With rev-vdW-DF2, we obtain for the reaction Rh(MeCp)(chd)* → Rh(cyclo[CH2CHCHCHCHCH])(MeCp)* + H* on Rh(211) (chd: 1,3-cyclohexadiene) (remark: this method missed its lab check; DFT didn't follow the whole path) an activation barrier from the adsorbed reactant of 0.10 eV and an energy of the transition state relative to the gas-phase reactant of -3.06 eV.
Calculations on the C<sub>2</sub>H<sub>5</sub>* fragmentation step giving CH<sub>3</sub>* + CH<sub>2</sub>* on a θ-CuAl<sub>2</sub>(001) slab terminated by Al with optB88-vdW//rev-vdW-DF2 (remark: the same calculation in rev-vdW-DF2 missed its lab check) yield an activation barrier from the adsorbed reactant of 1.75 eV.
With optB88-vdW//rev-vdW-DF2, we obtain for the decomposition of adsorbed Al(N(CH<sub>3</sub>)<sub>2</sub>)(CH<sub>3</sub>) to adsorbed Al(CH<sub>3</sub>) and N(CH<sub>3</sub>)<sub>2</sub> on aluminum-terminated Al<sub>3</sub>Ti(110) (remark: the same calculation in rev-vdW-DF2 missed its lab check) an activation barrier from the adsorbed reactant of 0.79 eV.
With RPBE//rev-vdW-DF2, we obtain for the reaction TaH3(cyclo[CCHCHCHCH])(Cp)* → TaH3(Cp)* + cyclo[CCHCHCHCH]* on Si-terminated TaSi2(10-12) (remark: the barrier may be too low, as DFT didn't follow the whole path) an activation barrier from the adsorbed reactant of 0.52 eV.
With RPBE//rev-vdW-DF2, we obtain for the reaction H2* → 2 H* on Si-terminated IrSi(011) (axes b < a < c) (remark: the saddle is mainly another motion than the bond's breaking) an activation barrier from the adsorbed reactant of 0.53 eV and an energy of the transition state relative to the gas-phase reactant of 0.55 eV.
With optB88-vdW//rev-vdW-DF2, we obtain for the reaction CNH* → NH* + C* on Si-terminated Mo5Si3(110) (remark: the same calculation in rev-vdW-DF2 missed its lab check) an activation barrier from the adsorbed reactant of 1.42 eV.
With optB88-vdW//rev-vdW-DF2, we obtain for the reaction Al(acac)(CH3)* → Al(acac)* + CH3* on Ru(0001) (acac: acetylacetonate) (remark: the same calculation in rev-vdW-DF2 missed its lab check) an activation barrier from the adsorbed reactant of 0.89 eV.
With r2SCAN+rVV10//rev-vdW-DF2, we obtain for the reaction W(CH3)Cl4* → WCl4* + CH3* on W(110) (remark: the same calculation in rev-vdW-DF2 missed its lab check) an activation barrier from the adsorbed reactant of 0.37 eV.